According to MACE-MPA-0 (machine-learned potential), SnSiS4 [P2] has an energy of formation of -0.41 eV per atom.
According to DFT-PBE, cubic Cu2NiAl [F-43m, no. 216] has a lowest optical phonon at the zone centre (negative if imaginary) of 164.0 cm⁻¹.
At the HSE06@PBE level, monoclinic Tl6AsSbO6 [Cm, no. 8] shows a calculated smallest direct gap of 2.006 eV.
According to HSEsol, a 2D sheet of In2GaSb3S9 (remark: doubtful) has an electron affinity of 4.44 eV.
At the GFN1-xTB (tight binding) level, trigonal ordered Ge0.875Si0.125 [P3m1, no. 156] shows a lowest optical phonon at the zone centre (negative if imaginary) of 41.96 cm⁻¹.
At the DFT-PBEsol level, monoclinic ordered Mg0.25Zn0.75S [Pm, no. 6] shows a mean distance from the S site to its 4 nearest neighbours of 2.354 Å.
According to PET-OMat-S (machine-learned potential), hexagonal Ge3Hf3N8 [P-6, no. 174] has a volume of 14.9 Å³ per atom.
According to DFT-PBEsol, orthorhombic TaVN2 [Imm2, no. 44] (-4.5% uniaxial strain along [010]) has a volume of 9.4 Å³ per atom.